compound  space group  method  net magnetic moment μ [μ_B/atom]
BaSiH3  No. 12  DFT-HSE06  0.00
C3S2Cl4  No. 67  r2SCAN+D4  0.00
KBaTa2O6  No. 225  DFT-PBE  0.00
K2BaPt2  No. 72  DFT-PBE  0.00
MnInCl3  No. 148  r2SCAN+rVV10  0.00
NaAgF4  No. 140  DFT-r2SCAN  0.00
Lu3Pt2  No. 148  DFT-r2SCAN  0.00
Mg2Ta7H11  C2/m  DFT-r2SCAN  0.00
thallium bismuth telluride  No. 166  DFT-PBE  0.00
Sr2ThTiO6  P21/c  DFT-r2SCAN  0.00
K2PdSe2  No. 71  HSEsol  0.00
FeAsP  No. 10  DFT-r2SCAN  0.00
SrCaMn2O6  No. 20  r2SCAN+U  0.00
Na2MnO2  No. 71  r2SCANh  0.00
Cd2Os2O7  Fd-3m  DFT-r2SCAN  0.00
Pb2O3  P63  DFT-r2SCAN  0.00